Si, Sn at a substitutional site paired with Zn at a substitutional site, total spin moment of 0 μB in the 0 charge state and 1 μB in the -1 charge state by HISS (remark: such values missed their lab check) → emission FWHM at 0 K for electron capture in charge state 0 0.13 eV, emission bandwidth at 0 K for hole capture by a center of charge -1 0.12 eV
alpha-quartz GeO2, Al substituting for Ge, total spin moment of 2 μB in the +1 charge state and 1 μB in the 0 charge state, with a metastable structure in the 0 charge state by DD-r2SCAN (remark: such values missed their lab check) → emission FWHM at 0 K for electron capture in charge state +1 0.65 eV
h-BN, C substituting for B, total spin moment of 1 μB in the 0 charge state and 0 μB in the -1 charge state by HISS (remark: such values missed their lab check) → emission bandwidth at 0 K for hole capture by a center of charge -1 0.70 eV
ZnSe, Ge substituting for Zn, total spin moment of 1 μB in the +1 charge state and 0 μB in the 0 charge state by hybrid DFT (HSE06) (remark: such values missed their lab check) → emission FWHM at 0 K for electron capture in charge state +1 0.23 eV, emission bandwidth at 0 K for hole capture by a center of charge 0 0.21 eV
GaAs, Zr substituting for Ga, total spin moment of 0 μB in the +1 charge state and 1 μB in the 0 charge state by hybrid DFT (HSE06) (remark: such values missed their lab check) → emission FWHM at 0 K for electron capture in charge state +1 0.10 eV, emission bandwidth at 0 K for hole capture by a center of charge 0 0.10 eV
AlN, Al-on-N antisite, total spin moment of 2 μB in the 0 charge state and 1 μB in the -1 charge state by DFT (r2SCAN) (remark: such values missed their lab check) → emission FWHM at 0 K for electron capture in charge state 0 0.47 eV, emission bandwidth at 0 K for hole capture by a center of charge -1 0.48 eV
C-type Y2O3, Bi substituting for Y, Y site with 6 O ligands, mean bond length 2.28 Å, net spin moment 1 μB when the charge is +1 and 0 μB when it is 0 by HISS (remark: one charge is never the lowest (negative U); such values missed their lab check) → emission FWHM at 0 K for electron capture in charge state +1 0.66 eV
InGaZnO4 (space group No. 10), Hf substituting for In paired with an O interstitial, ordered-cation cell, In site, coordination number 6 (O), d_avg = 2.19 Å, M = 1 μB (q = +2), M = 0 μB (q = +1) by HISS (remark: such values missed their lab check) → emission FWHM at 0 K for electron capture in charge state +2 0.57 eV
m-HfO2, Ti substituting for Hf paired with the N interstitial, total spin moment of 0 μB in the +3 charge state and 1 μB in the +2 charge state, with a metastable structure in the +2 charge state by hybrid DFT (HSE06) (remark: it has rearranged away from the named sites; the host also self-traps holes; such values missed their lab check) → emission bandwidth at 0 K for hole capture by a center of charge +2 0.54 eV
GaN, Fe substituting for Ga paired with a N monovacancy, total spin moment of 5 μB in the +3 charge state and 4 μB in the +2 charge state, with a metastable structure in the +3 charge state by HISS (remark: such values missed their lab check) → emission FWHM at 0 K for electron capture in charge state +3 0.40 eV
ordered Hf0.5Zr0.5O2 (space group No. 7), oxygen divacancy, on the O site with 2 Hf + 1 Zr neighbours at a mean 2.11 Å and the O site with 2 Hf + 2 Zr neighbours at a mean 2.19 Å, net spin 1 μB at charge -1 and 0 μB at charge -2, metastable configuration at charge -1 by DD-r2SCAN (remark: one charge is never the lowest (negative U); the host also self-traps holes; such values missed their lab check) → emission bandwidth at 0 K for hole capture by a center of charge -2 0.39 eV
4H-SiC (space group No. 186), P substituting for Si paired with a C monovacancy, Si_h–C_k site pair, total magnetization 1 μ_B (q = 0) and 0 μ_B (q = -1) by DFT (r2SCAN) (remark: such values missed their lab check) → emission bandwidth at 0 K for hole capture by a center of charge -1 0.35 eV
zincblende Si0.5Ge0.5, Ga substituting for Si paired with a Ge monovacancy, ordered alloy, total magnetic moment 1 μB for q = 0 and 2 μB for q = -1 by hybrid DFT (HSE06) (remark: the same atoms are lower as another defect; the spin is unsure; such values missed their lab check) → emission FWHM at 0 K for electron capture in charge state 0 0.11 eV
wurtzite BeO (space group P63mc), B on Be's site, net spin 1 μB at charge -2 and 0 μB at charge -3, in a metastable form at charge -3 by DD-r2SCAN (remark: it has rearranged away from the named sites; one charge is never the lowest (negative U); such values missed their lab check) → emission bandwidth at 0 K for hole capture by a center of charge -3 0.75 eV
alpha-Al2O3 (space group R-3c), Hg on Al's site, net spin 1 μB at charge 0 and 0 μB at charge -1 by hybrid DFT (HSE06) (remark: such values missed their lab check) → emission FWHM at 0 K for electron capture in charge state 0 0.58 eV
beta-Si3N4 (space group No. 176), B substituting for Si paired with a N monovacancy, N site with 3 Si ligands, mean bond length 1.73 Å, net spin moment 0 μB when the charge is 0 and 1 μB when it is -1 by hybrid DFT (HSE06) (remark: one charge is never the lowest (negative U); such values missed their lab check) → emission bandwidth at 0 K for hole capture by a center of charge -1 0.55 eV
β-Ga2O3, Nb substituting for Ga, Ga site with 6 O ligands, mean bond length 2.00 Å, net spin moment 0 μB when the charge is +2 and 1 μB when it is +1 by DD-r2SCAN (remark: such values missed their lab check) → emission FWHM at 0 K for electron capture in charge state +2 0.59 eV
monoclinic ZrO2, As substituting for Zr, total spin moment of 1 μB in the 0 charge state and 0 μB in the -1 charge state by HISS (remark: one charge is never the lowest (negative U); such values missed their lab check) → emission FWHM at 0 K for electron capture in charge state 0 0.68 eV
bixbyite In2O3 (space group No. 206), Zn substituting for In paired with an In monovacancy, In sites with 6 O ligands, mean bond length 2.18 Å, and 6 O ligands, mean bond length 2.19 Å, net spin moment 4 μB when the charge is +2 and 3 μB when it is +1 by HISS (remark: the same atoms are lower as another defect; the spin is unsure; such values missed their lab check) → emission FWHM at 0 K for electron capture in charge state +2 0.50 eV
C (space group No. 227), Zn at a substitutional site, total spin moment of 2 μB in the 0 charge state and 1 μB in the -1 charge state by DFT (r2SCAN) (remark: the spin is unsure; such values missed their lab check) → emission FWHM at 0 K for electron capture in charge state 0 0.12 eV
rutile TiO2 (space group P42/mnm), Mo on Ti's site, net spin 0 μB at charge +2 and 1 μB at charge +1 by DD-r2SCAN (remark: depends on the cell's size; the host also self-traps holes; such values missed their lab check) → emission bandwidth at 0 K for hole capture by a center of charge +1 0.49 eV
AlAs, Al monovacancy, total spin moment of 2 μB in the -1 charge state and 1 μB in the -2 charge state by DD-r2SCAN (remark: the spin is unsure; such values missed their lab check) → emission bandwidth at 0 K for hole capture by a center of charge -2 0.15 eV